Computed values

r2SCAN meta-GGA predicts that B on C's site in 4H-SiC (space group P63mc) (4H polytype, quasi-cubic (k) C site, neutral, 1 unpaired electron) (remark: rough, as its electronic state depends on the k-points; the force constants are rough) has a k_stretch(B–Si) for the nearest Si of 13.8 eV/Å², a k_stretch(B–Si) for the 2nd closest Si atom to B of 11.6 eV/Å², a B–Si stretching force constant for the 3rd nearest Si atom of 9.3 eV/Å² and a k_stretch(B–Si) for the 4th nearest Si of 6.4 eV/Å².